First-principles data

formula, space group, functional, result
trigonal Hg3S2Se, P3m1, PW91, bulk modulus B 48 GPa
HfTaNbVO8, Cmm2, PET-OMat-S (machine-learned potential), atomic volume 12.2 Å³/atom